First-principles data

formula	symmetry	theory	polarization contrast in reflectance at 633 nm [points]	mean imaginary relative permittivity ε″ due to interband transitions in the 800–2500 nm range	average C_abs/V of a small sphere in water (λ = 700–1350 nm) [μm² per μm³]	average C_abs/V of a small sphere in water (λ = 400–700 nm) [μm² per μm³]
BaSnS	P4/nmm	r²SCAN+rVV10	36	9.7	5.8	44.2
Nd14Cu2P6S7	R-3m	r2SCAN meta-GGA	1	8.6	25.9	13.0